{"compound": "Sn2O3 (tin sesquioxide)", "space_group": "R-3", "method": "r²SCAN", "volume per atom [Å³ per atom]": 17.7}
{"compound": "Bi3BrI", "space_group": "C2/m", "method": "r2SCAN+rVV10", "volume per atom [Å³ per atom]": 37.0}